r²SCAN run on Ag3SnF7 [Cm] finished: net spin moment = 0.0 Bohr magnetons per atom
r²SCAN run on orthorhombic LaIrSi2 [Cmcm] finished: mean atomic volume = 19 Å³ per atom
r²SCAN run on cubic LiGaO2 [Fd-3m] finished: formation energy from the elements = -2.2 eV/atom
a calculation of effective masses (r2SCAN on HSE06+D3's structure, without spin-orbit coupling) run on GaAlSe3 [Cmc21] finished: abs(Ev↑ − Ev↓) = 0.00 eV